First-principles data

Crystal, Symmetry, Theory, Result
Ni₁₂CuZn₃, P4/mmm, r²SCAN, plasma frequency 5.07 eV; rms Fermi velocity 3.95 ×10⁵ m/s; resistivity times mean free path 9.01 ×10⁻¹⁶ Ω m²; lowest plasma frequency 4.90 eV; highest plasma frequency 5.15 eV; resistivity times mean free path along best axis 8.72 ×10⁻¹⁶ Ω m²
Ba₂AuNpS₅, Cmc2₁, r²SCAN+rVV10, states at the Fermi level 0.18 per eV per atom